PET-OMat-S (machine-learned potential) predicts that neutral antisite Ga on the In sublattice (Ga_{In}) (site 1 of 2) in GaIn2Sb3 in No. 156 (24-atom cell, from the pure elements) has a formation energy E_f of -0.03 eV.
r2SCAN predicts that Bi on the Hf site (Bi_{Hf}) in HfO8Ti2Zr in No. 35 (1 in 4) (remark: doubtful: two programs disagree under PBEsol) has a substitution energy of 8.84 eV.
PBEsol predicts that Zr substituting for Hf (site 1 of 6) in Hf6CN3 in Pm (8.33% Zr) has a near-Fermi-level density of states (DOS, window half-width ≈ 0.4 eV) of 0.466 states/eV per atom.
PBE gives Cd2Ga2GeO8Zn in No. 8 an average distance d_avg from Cd to the 4 nearest atoms of 2.237 Å and an average distance d_avg from Zn to the 4 nearest atoms of 2.003 Å.
PBE+rVV10L predicts that a thin (10-10)-oriented layer of NNb (about 10 Å thick, with Ta for the outermost Nb) has a work function φ of 4.22 eV.
PBE gives Sr substituting for Y in C14 Mg2Y in P63/mmc (25% Sr) a near-Fermi-level density of states (DOS, window half-width ≈ 0.4 eV) of 0.988 states/eV per atom.
PBEsol predicts that L10 CoPt (110) in No. 123 (11.3 Å film) has a mean nearest-neighbour (NN) spacing of 2.565 Å, a slab thickness between the outermost nuclei of 9.382 Å and a minimum interatomic distance of 2.526 Å.
PBEsol predicts that B2FeMn (100) in No. 31 (7.4 Å film) has a surface energy of 3.51 J m-2.
r2SCAN gives HfO4Sn in No. 65 a computed band gap of 2.79 eV.
PW91 gives Al4Co (10-11) in No. 166 (4.9 Å film) (remark: doubtful: it includes the strain energy of another functional's geometry) a surface energy of 1.18 J m-2.
PET-OMat-S (machine-learned potential) gives AlAs3GaIn in No. 44 an incompressibility of 57 GPa.
LDA gives the (11-20) surface of Pb2SSe in R3m (4.2 Å film) a surface energy of 0.35 J m-2.